Calculated properties

PBEsol run on V_Mo on the Si-terminated C11b MoSi2(001) surface, bulk-truncated surface, most stable termination (remark: the same calculation in r2SCAN missed its lab check on pure metals' adatoms; a lower path may exist; this ideal face wouldn't be stable in equilibrium; may not be converged with the cell's size) finished: Q (E_f + Em) for the stoichiometric crystal at 300 °C = 3.30 eV
RPBE run on tetragonal WSi2 (tungsten silicide) [I4/mmm], vacant W site (Va_W) (remark: the same calculation in r2SCAN missed its lab check on diffusion in compounds; may not be converged with the cell's size) finished: activation enthalpy of diffusion perpendicular to c, ΔHf + ΔHm, at stoichiometry and 300 °C = 7.40 eV, activation energy for diffusion along c (formation + migration), stoichiometric crystal at 300 °C = 8.80 eV